{"formula": "CaN₂Ta", "sg": "R3̄m, No. 166", "xc": "anisotropic Eliashberg theory in r2SCAN", "anisotropic Migdal–Eliashberg critical temperature Tc calculated with r²SCAN [K]": 16.2}
{"formula": "TbPtIn5", "sg": "P4/mmm", "xc": "anisotropic Eliashberg theory in r2SCAN", "anisotropic Migdal–Eliashberg critical temperature Tc calculated with r²SCAN [K]": 0.3}